First-principles data

HfTiC (Cmmm), (010) surface, 11.5 Å film by GGA-PBEsol → work function Φ 3.55 eV
orthorhombic Ga₂AsCl (Pmn2₁), (010)-oriented surface, 8.4 Å film by GGA-PBEsol (remark: doubtful: the cell's symmetry or starting geometry may have kept it from a lower structure) → work function Φ 5.44 eV
orthorhombic NbHf₂N₃ (Immm), (001)-oriented surface, 9.5 Å film by GGA-PBEsol → work function Φ 3.62 eV
tetragonal IrZr₂ (I4/mcm), (101)-oriented surface, 8.5 Å film by GGA-PBEsol → work function Φ 3.79 eV
monoclinic SnTiSe₄ (P2/m), sheet, 2 layers by DFT-LDA → work function Φ 6.03 eV
orthorhombic Nb₂AsP (Imm2), (100)-oriented surface, 5.0 Å film by PW91 → work function Φ 4.35 eV
monoclinic ZrHf₄C₅ (C2/m), (100)-oriented surface, 9.4 Å film by GGA-PBEsol → work function Φ 3.83 eV
Mn3Sn (P63/mmc), (0001) surface, 6.4 Å film by GGA-PBEsol → work function Φ 4.57 eV
Zr₂CAl MAX phase (P6₃/mmc), (10-10)-oriented surface, 8.5 Å film by GGA-PBE → work function Φ 3.17 eV
anti-CdI2-type dititanium oxide (P-3m1), (11-20)-oriented surface, 8.9 Å film by PBE+U → work function Φ 3.17 eV
orthorhombic Al₂Ni (Immm), (001)-oriented surface, 12.0 Å film by r²SCAN → work function Φ 4.14 eV
orthorhombic WGeSi (Ibam), (100)-oriented surface, 12.0 Å film by DFT-LDA → work function Φ 4.65 eV
cubic Zn₃Eu (Fm-3m), (110)-oriented surface, 7.0 Å film by GGA-PBEsol → work function Φ 3.42 eV
HgIn2 (I4/mmm), (100) surface, 6.8 Å film by GGA-PBE → work function Φ 3.83 eV
monoclinic NiRuGe₂ (P2₁), (001)-oriented surface, 14.2 Å film by r²SCAN → work function Φ 4.55 eV
orthorhombic WVSi₄ (Cmmm), (010)-oriented surface, 11.7 Å film by GGA-PBE → work function Φ 4.40 eV
WTa, (100) film, about 11 Å thick, with Nb for the outermost W by GGA-PBEsol → work function Φ 3.98 eV
Ta2AsP (Imm2), (010) surface, 6.8 Å film by GGA-PBE → work function Φ 4.54 eV
monoclinic BaPSe₃ (P2₁/c), (010)-oriented surface, 12.2 Å film by HSE → work function Φ 4.47 eV
CrMoCN (P3m1), (11-20) surface, 5.6 Å film by DFT-LDA (remark: doubtful) → work function Φ 4.65 eV
CaMnSi (P4/nmm), (100) surface, 7.9 Å film by DFT-LDA → work function Φ 3.35 eV
L21 Ni₂MnGe, (110)-oriented surface, 4.1 Å film by DFT-LDA → work function Φ 4.17 eV
rhombohedral Sn₂LiAs₂ (R-3m), (11-20)-oriented surface, 4.0 Å film by GGA-PBEsol → work function Φ 4.14 eV
hcp lutetium, (0001)-oriented surface, 8.0 Å film by GGA-PBE → work function Φ 2.73 eV; vs expt.: Lu (P63/mmc): work function 3.14 eV (thermionic)